DFT results

When CsAgMoS4 (No. 82) is calculated with AFQMC on cohesion (with the RPA's size correction), the cohesive energy from auxiliary-field quantum Monte Carlo is 3.90 eV atom⁻¹ and the correlation share of E_coh is 62 %. We ran r²SCAN on Nb2VN3 (No. 187) and found that its mean atomic volume is 10.2 Å³ per atom. When WNF (No. 8) is calculated with r²SCAN, the magnetization M is 0.00 μB/atom. We ran r²SCAN on WMo2N (No. 11) and found that its mean atomic volume is 12.9 Å³ per atom.